Calculated properties

1. Mo2SSe2Te (space group No. 6), uniaxially strained by -1% along [010]: PET-OMat-S+D3(BJ) (machine-learned potential) volume 20.2 Å³ per atom
2. Ru4GeSi3 (space group No. 146): GW (G0W0@PBE) (remark: doubtful: the step to a band edge, which was taken from another method's bands, may not hold here) calculated band gap 0.30 eV
3. MnCoS2 (space group No. 166): PET-OMat-S (machine-learned potential) volume 14.8 Å³ per atom
4. YMgAl (space group No. 189): PET-OMat-S (machine-learned potential) volume 23.4 Å³ per atom